CdHg₅Te₆ (P1), copper substitutional on mercury (site 3 of 5), 1 in 10 / r2SCAN+D3(BJ)-ATM / substitution energy E_sub: 0.51 eV
LaCoNiAs₂ (I-4m2) / HISS / density of states within about 0.2 eV of the Fermi energy: 0.313 states/eV per atom / spin polarization P close to the Fermi level: -25.94 % / largest on-site spin moment: 1.501 μB
Nb₂Mo₁₆C₉ (C2), middle pair / PET-OMat-S (machine-learned potential) / pair interaction energy (negative = attractive): -0.019 eV
KCr5S8 (C2/m), neutral K interstitial, 28-atom cell / DFT-LDA (remark: not the ground state; doubtful: the moment doesn't fit the electron count, so bands are partly filled on this k-mesh) / total spin moment per cell: 29.59 μB / largest on-site spin moment: 3.181 μB
Ba₃Ca₃As₄P₂ (R32) / HSE12 / cell volume per atom: 30.5 A^3/atom
TiWCo8Al2 (P3m1), neutral Co-on-Al antisite (next to 3 Al, 12 Co and 1 Ti), 36-atom cell / r²SCAN / average outward breathing displacement of the defect's nearest neighbours: -0.021 angstrom / maximum host-atom displacement: 0.135 angstrom
Ba2La2CoTe2O12 (R-3), neutral Te vacancy, 38-atom cell / r²SCAN (remark: doubtful: the run may have ended in a false, metastable or unconverged electronic or spin state) / total spin moment per cell: 8 μB / largest on-site spin moment: 2.861 μB
BaIrIn₂(1 1 0) surface (Cmcm), 12.3 Å film / DFT-LDA / calculated bandgap: 0.00 eV